First-principles data

r²SCAN ΔSCF on r²SCAN+rVV10 geometries gives a Cl atom (bonded to Ta, and to 2 Ru of the surface) of intact adsorbed TaCl5 on O(2×2)/Ru(0001) surface with hcp-site O at 1/4 ML coverage (adsorbed at an areal density of 0.99/nm²) (remark: not checked against measurements) a Cl 2p3/2 CLS w.r.t. Ta-bound Cl in TaCl5(g) (heavy-neighbour distance 2.27 Å, adsorbate-free surface WF added) of -2.21 eV, an initial-state part of the Cl 2p3/2 shift (relative to Cl bonded to Ta in gaseous TaCl5, 2.27 Å from its heavy neighbour, after adding the adsorbate-free surface's work function) of 0.49 eV and a final-state (screening) part of the Cl 2p3/2 shift (relative to Cl bonded to Ta in gaseous TaCl5, 2.27 Å from its heavy neighbour, after adding the adsorbate-free surface's work function) of -2.70 eV.
r²SCAN ΔSCF on r²SCAN+rVV10 geometries gives a Cl atom (bonded to 3 Mo of the surface) of the adsorbed product of the step TiCl4 → TiCl3* + Cl* on bare Mo(110) surface (adsorbed at an areal density of 0.89/nm²) (remark: not checked against measurements; the product may have lower forms) a BE(Cl 2p3/2) + Φ(adsorbate-free surface) − BE(Cl 2p3/2, Cl bonded to Ti in TiCl4 gas) of -2.01 eV, an initial-state part of BE(Cl 2p3/2) + Φ(adsorbate-free surface) − BE(2p3/2 of Ti-bonded Cl in TiCl4 gas) of 0.64 eV and a final-state contribution to the Cl 2p3/2 core-level shift relative to Cl bonded to Ti in gas-phase TiCl4, with the work function of the adsorbate-free surface added of -2.65 eV.
r²SCAN ΔSCF on r²SCAN+rVV10 geometries gives a Cl atom (bonded to 3 Rh of the surface; one of 2 alike) of reacted Si2Cl6 (split into 2 × Cl2Si (on Rh) and 2 × Cl (on Rh)) on bare Rh(111) surface (adsorbed at an areal density of 1.01/nm²) (remark: not checked against measurements; other products may be lower) a BE(Cl 2p3/2) + Φ(adsorbate-free surface) − BE(Cl 2p3/2, Cl bonded to Si in Si2Cl6 gas) of -2.85 eV, an initial-state part of BE(Cl 2p3/2) + Φ(adsorbate-free surface) − BE(2p3/2 of Si-bonded Cl in Si2Cl6 gas) of 0.52 eV and a final-state contribution to the Cl 2p3/2 core-level shift relative to Cl bonded to Si in gas-phase Si2Cl6, with the work function of the adsorbate-free surface added of -3.37 eV.
PBEsol ΔSCF on r²SCAN+rVV10 geometries predicts that a Cl atom (bonded to Al; one of 3 alike) of intact adsorbed AlCl3 on NH2/H-terminated Si(100)-(2×1) (one of each per dimer, all NH2 on the same side of the dimer row) (adsorbed at an areal density of 0.85/nm²) (remark: not checked against measurements) has a Cl 2p3/2 binding energy shift relative to Cl bonded to Al in gas-phase AlCl3 of -3.07 eV.